First-principles data

6-cation-layer unsupported (101) slab of anatase TiO2 (space group I41/amd), 2×1 cell, bare, doped with 2 Sm for Ti and 1 O vacancy per 39 Å² cell, dopants in the second cation layer | PBEsol on r2SCAN+rVV10 geometries (remark: the same calculation in r2SCAN+rVV10 missed its lab check) | segregation energy from the film's middle (negative if favorable) -0.188 eV per Sm